* InNbC2 (space group P63mc), -1.2% biaxial strain in the (11-20) plane: HSE06@PBE computed band gap 1.1 eV
* CdZnSeTe (space group P3m1): GGA-PBE (remark: without LO-TO splitting) highest zone-center phonon 192 cm-1
* STe3Zn4 (space group P-43m), -0.8% (001) biaxial strain: GGA-PBEsol (remark: doubtful) mean electronic relative permittivity 8.586
* MnPtNi6 (space group P4/mmm): SevenNet-l3i5 (machine-learned potential) lowest optical phonon at the zone centre (negative if imaginary) 103.4 cm⁻¹
* magnesium zinc oxide MgZnO2 (space group P4/mmm), [110] axis strained uniaxially by -1.5%: GGA-PBEsol mean transverse strain 0.483 %
* BGaSb2 (space group R3m): GGA-PBE volume 24 Å³/atom
* cesium rubidium tin fluoride CsRbSnF6 (space group P3m1), -1% (10-10) biaxial strain: GGA-PBEsol energy relative to the unstrained cell 0.847 meV/atom, mean in-plane stress, positive in tension -0.417 GPa
* TaNbCo6 intermetallic (space group P4/mmm): GGA-PBEsol density of states within about 0.2 eV of the Fermi level 0.984 states/eV per atom
* strontium zirconium hafnium oxide Sr2ZrHfO6 (space group P4mm): GGA-PBEsol volume 14 Å³/atom
* LaCu4Ni intermetallic (space group Cmmm): revPBE density of states within about 0.2 eV of the Fermi level 0.531 states/eV per atom
* PtPdSe4 (space group P21/c): rev-vdW-DF2 lattice constant a 5.923 Å, lattice constant c 5.789 Å, density 7.683 g/cm³, mean distance to the nearest neighbour 2.448 Å, β of the conventional cell 90.09 °, shortest distance from Se to its first shell of neighbours 2.439 Å
* NbMo2 intermetallic (space group P-3m1), +1.2% (0001) biaxial strain: GGA-PBEsol lowest optical phonon at the zone centre (negative if imaginary) 195.2 cm⁻¹